Computed values

[hybrid DFT (HSE06)] Rb2ZrClI5 (space group I4mm): volumetric mass density = 3.935 g/cm^3, mean nearest-neighbor separation = 3.038 Å, lattice constant a = 8.359 Å, c lattice constant = 11.26 Å, average I nearest-neighbor distance = 2.870 Å
[DFT (r2SCAN)] Ta-W-Nb-Mo compound Ta3W6Nb2Mo (space group Immm): volumetric mass density = 16.09 g/cm^3, mean nearest-neighbor separation = 2.765 Å, lattice constant a = 4.525 Å, unit-cell parameter b = 9.107 Å, c lattice constant = 9.655 Å, mean separation ⟨d⟩ between molybdenum and its 8 closest neighbors = 2.761 Å
[DFT-PBEsol] Zr2Nb2CN (space group P2/m): volumetric mass density = 7.370 g/cm^3, mean nearest-neighbor separation = 2.186 Å, lattice constant a = 5.117 Å, unit-cell parameter b = 3.224 Å, c lattice constant = 5.424 Å, β (conventional cell) = 96.99 °
[DFT (r2SCAN)] pyrite-type OsO2: volumetric mass density = 12.56 g/cm^3, mean nearest-neighbor separation = 2.004 Å, lattice constant a = 4.899 Å, average nearest-neighbor distance at the 6-coordinate Os site = 2.004 Å; vs experimental value: OsO2 (tetragonal, P42/mnm): density 11.37 g/cm³ (294 K)